Simulation summary

gas-phase dissociation AlCl(OMe)⁻ → Al(OMe) + Cl⁻
functional: ωB97M-V//ωB97X-D3(BJ)
remark: not checked against measurements
D(0 K): 1.28 eV